First-principles data

H_i in the interfacial region of SiO2 on Si(111), 0.1 Å into the amorphous SiO2 from interface 1, bonded to 2 Si at charge +1, bonded to 1 Si at charge -1 by HISS (remark: one site in one model; its rebonding leaves an atom further out short of a bond; the same calculation in HSE06 missed its lab check) => energy of the +1/-1 charge transition level above the valence-band maximum of silicon 0.84 eV
a Si vacancy near the interface of pseudomorphic Si0.5Ge0.5 on Si(001), 2.0 Å into the Si from interface 1, at a site bonded to 4 Si by HSE06 hybrid DFT (remark: one site in one model; a nearby site is lower; a lower state of another sort isn't counted; this method missed its lab check) => energy of the -1/-2 charge transition level above the valence-band maximum of silicon 0.85 eV, trap depth below the Si conduction band, -1/-2 transition 0.28 eV